## lutetium tantalum germanide LuTaGe (space group I4/mmm, #139)
DFT (r2SCAN) results
formation energy: -0.63 eV/atom

## phenakite-type Be2GeO4
DFT (r2SCAN) results
formation energy: -2.49 eV/atom